First-principles data

Formula & Case & Theory & Remark & Result \\
\hline
hydroxylated monoclinic HfO2(-111) surface (2.3 terminal OH/nm², 2.3 bridging OH/nm²) & O atom (in C13H17HfO; bonded to C and Hf, and to Hf of the surface) of the adsorbed product of the step O-H* + Hf(MeCp)2Me(OMe) → O-Hf(MeCp)2(OMe)* + CH4, at a coverage of 0.76/nm² & HSE06 ΔSCF on r²SCAN+rVV10 geometries & its lab check passed, but had no case like this; the product may have lower forms & core-level O 1s binding energy (from the vacuum level of the adsorbate-free surface, calibrated to one measured line) 536.87 eV; core-level O 1s binding-energy shift (relative to the substrate's own line) 1.68 eV \\
silanol-terminated SiO2 (α-cristobalite, (101) face) with 4.9 single ≡Si–OH sites per nm² & surface O atom (bonded to H and Si, and to Hf of the adsorbate; 0.1 Å above the adsorbate-free surface's top heavy atom) beside the adsorbed product of the step O-Hf(NEtMe)2(OH)* + H2O → O-Hf(NEtMe)(OH)2* + HNEtMe (earlier: Hf(NEtMe)4 binds at O-H and loses NEtMe as HNEtMe, then H2O replaces the grafted group's NEtMe with OH, releasing HNEtMe), at a coverage of 0.61/nm² & HSE06 ΔSCF on r²SCAN+rVV10 geometries & its lab check passed, but had no case like this; the product may have lower forms & core-level O 1s binding energy (from the vacuum level of the adsorbate-free surface, calibrated to one measured line) 539.48 eV; core-level O 1s binding-energy shift (relative to the substrate's own line) 1.53 eV \\
OH-terminated amorphous InGaZnO4 (6.9 OH nm⁻²) & surface O atom (bonded to H and Ga, and to Hf of the adsorbate; 1.0 Å below the adsorbate-free surface's top heavy atom) beside the adsorbed product of the step O-H* + Hf(NMe2)4 → O-Hf(NMe2)3* + HNMe2, at a coverage of 0.86/nm² & HSE06 ΔSCF on r²SCAN+rVV10 geometries & its lab check passed, but had no case like this; one small patch, and a learned potential made the glass; the surface is metastable, as it has a lower form; the product may have lower forms & core-level O 1s binding energy (from the vacuum level of the adsorbate-free surface, calibrated to one measured line) 536.19 eV; core-level O 1s binding-energy shift (relative to the substrate's own line) 1.66 eV \\
CoSi2(111) without adsorbates, its outer trilayer consisting of one Co plane between two Si planes & O atom (bonded to C and Si, and to Si of the surface) of intact adsorbed SiMe3(OMe), at a coverage of 0.91/nm² & r²SCAN ΔSCF on r²SCAN+rVV10 geometries & its lab check passed, but had no case like this & core-level O 1s binding energy (from the Fermi level, calibrated to one measured line) 533.12 eV \\
bare (110)-oriented surface of rutile-structured TiO2 & surface O atom (bonded to 2 Ti, and to Si of the adsorbate; 0.1 Å above the adsorbate-free surface's top heavy atom) beside the adsorbed product of the step SiMe3(NMe2) → SiMe3* + NMe2*, at a coverage of 0.87/nm² & HSE06 ΔSCF on r²SCAN+rVV10 geometries & its lab check passed, but had no case like this; the product may have lower forms & core-level O 1s binding energy (from the vacuum level of the adsorbate-free surface, calibrated to one measured line) 536.58 eV; core-level O 1s binding-energy shift (relative to the substrate's own line) 0.43 eV \\
amorphous Al2O3 with 7.2 OH per nm² & surface O atom (bonded to H and Al, and to Mo of the adsorbate; 0.5 Å below the adsorbate-free surface's top heavy atom) beside reacted Mo(NMe2)4 (turned into C8H25MoN4 (with H from the slab, on O)), coverage 0.90 per nm² & PBEsol ΔSCF on r²SCAN+rVV10 geometries & its lab check passed, but had no case like this; one small patch, and a learned potential made the glass; the surface is metastable, as it has a lower form; other products may be lower & core-level O 1s binding energy (from the vacuum level of the adsorbate-free surface, calibrated to one measured line) 536.83 eV; core-level O 1s binding-energy shift (relative to the substrate's own line) 0.78 eV \\
clean Ru(0001) & O atom (in C5H7O2; bonded to C, and to Ru of the surface; O-C 1.31 Å, O-surface Ru 2.03 Å) of the adsorbed product of the step Cu(acac)2 → Cu(acac)* + acac*, at a coverage of 0.99/nm² & r²SCAN ΔSCF on r²SCAN+rVV10 geometries & its lab check passed, but had no case like this; the product may have lower forms & core-level O 1s binding energy (from the Fermi level, calibrated to one measured line) 530.54 eV \\
Ir(111), with a quarter layer of O in fcc hollows (2×2) & surface O atom (bonded to Ir, and to C of the adsorbate; 0.8 Å above the adsorbate-free surface's top heavy atom) beside intact adsorbed CoCp(CO)2, coverage 0.98 per nm² & PBEsol ΔSCF on r²SCAN+rVV10 geometries & its lab check passed, but had no case like this; partly dissociated, with a bond stretched by over 18%; at best metastable, as a reacted form is lower; a bond of the surface opens & core-level O 1s binding energy (from the Fermi level, calibrated to one measured line) 530.48 eV \\
clean Mo(110) & O atom (in C10H14CuO4; bonded to C, and to 2 Mo of the surface; O-C 1.45 Å, O-surface Mo 2.10 to 2.18 Å) of the adsorbed product of the step Cu(acac)2 → Cu(acac)* + acac*, at a coverage of 0.89/nm² & RPBE ΔSCF on r²SCAN+rVV10 geometries & its lab check passed, but had no case like this; the product may have lower forms & core-level O 1s binding energy (from the Fermi level, calibrated to one measured line) 531.11 eV \\
pristine bixbyite-type Y2O3(111) & surface O atom (bonded to 3 Y, and to Mo of the adsorbate; 0.1 Å below the adsorbate-free surface's top heavy atom; one of 2 alike) beside reacted MoO2Cl2 (split into ClMoO2 (on O and Y) and Cl (on Y)), at a coverage of 0.52/nm² & HSE06 ΔSCF on r²SCAN+rVV10 geometries & its lab check passed, but had no case like this; other products may be lower & core-level O 1s binding energy (from the vacuum level of the adsorbate-free surface, calibrated to one measured line) 534.60 eV; core-level O 1s binding-energy shift (relative to the substrate's own line) 0.85 eV \\
hydroxyl-terminated hexagonal La2O3(0001) with a surface OH density of 10.0 nm⁻² & surface O atom (bonded to H and 2 La, and to Hf of the adsorbate; level with the adsorbate-free surface's top heavy atom) beside the adsorbed product of the step O-H* + O-Hf(NEtMe)3* → (O)2Hf(NEtMe)2* + HNEtMe (earlier: Hf(NEtMe)4 binds at O-H and loses NEtMe as HNEtMe), at a coverage of 0.83/nm² & r²SCAN ΔSCF on r²SCAN+rVV10 geometries & its lab check passed, but had no case like this; one of several forms of this termination; the surface is metastable, as it has a lower form; the product may have lower forms; a little less sure, as it converged slowly & core-level O 1s binding energy (from the vacuum level of the adsorbate-free surface, calibrated to one measured line) 534.92 eV \\
TiN(111), with a full layer of O in the places of the next N, and H on one O in three & surface O atom (bonded to H, and to C of the adsorbate; donating an H bond to O; 2.0 Å above the adsorbate-free surface's top heavy atom) beside reacted butanal (turned into C4H9O2 (with OH from the slab, on Ti)), coverage 1.08 per nm² & PBEsol ΔSCF on r²SCAN+rVV10 geometries & its lab check passed, but had no case like this; an idealized termination; other products may be lower; the hole is probably overscreened in this small cell & core-level O 1s binding energy (from the Fermi level, calibrated to one measured line) 532.93 eV \\
amorphous Al2O3 capacitor with TiN(001) electrodes and 5.2 excess O atoms per nm² & O atom (bonded to 1 Al at 1.81 Å and 2 Ti at 1.88 to 1.97 Å; 3.0 Å from the defect's centre; 1.8 Å into the amorphous Al2O3 from the electrode's outer plane) at interstitial O (2.1 Å into the amorphous Al2O3 from the electrode's outer plane) in a stack & LAK ΔSCF on r²SCAN geometries & atoms' shifts narrowly missed their lab check; one small model of the interface; the stack has a lower, rebuilt form; includes a wider rearrangement of the stack; atoms move off their sites; the oxide's binding energies are probably too high & core-level O 1s binding energy (from the Fermi level, calibrated to one measured line) 530.25 eV \\